HSE06 hybrid DFT gives a (0001) surface slab of Au₈AgZn₆ (thickness ≈ 11 Å, indices referred to the ordered cell, Cu substituted for the outermost Au) (remark: doubtful: the k-mesh, or the interpolation on it, may be too coarse) an E_vac − EF of 4.45 eV.
DFT (PBEsol) gives the (100) surface of U2Pd2In in P4/mbm (7.5 Å film) an E_vac − EF of 3.72 eV.
r2SCAN+rVV10 gives a (100)-oriented RuCoNi surface in C2/m (t_film = 20.9 Å) an E_vac − EF of 4.61 eV.
SOGGA predicts that a (100)-oriented La₂Ir₂Pt₂P₃ surface in I-4m2 (t_film = 4.1 Å) has an E_vac − EF of 4.07 eV.